Calculated properties

formula & functional & remark & result \\
\hline
Nb_W+V_S defect complex in free-standing 2H-WS₂ single layer & rev-vdW-DF2 & a lower bound, as the guest's own compounds aren't counted; not checked against measurements & E^f(q = 0) at the W-rich limit, Nb chemical potential set by bulk bcc Nb 1.16 eV; E^f(q = 0) at the S-rich limit, Nb chemical potential set by bulk bcc Nb -0.08 eV \\
Sn on S's site in free-standing monolayer 2H-MoS2 & HSE & a lower bound, as the guest's own compounds aren't counted; not checked against measurements & neutral defect formation energy under Mo-rich conditions, with μ_Sn referenced to α-Sn 1.47 eV; neutral defect formation energy under S-rich conditions, with μ_Sn referenced to α-Sn 2.93 eV \\
Nb_W–H_ad complex in free-standing monolayer 2H-WSe₂ & HSE & the same atoms are lower as another defect; not checked against measurements & formation energy when neutral (from bcc Nb, H2 gas and bcc W) -0.42 eV \\